Computed values

Al$_{36}$Ga$_{12}$N$_{48}$:Ge at a strain of −2%
functional: VASP (PBEsol, Makov-Payne)
depth of the (+1/−1) charge-state transition level: 0.0211 eV
effective Hubbard U of the defect: 0.0583 eV
energy for optical ionization: 1.69 eV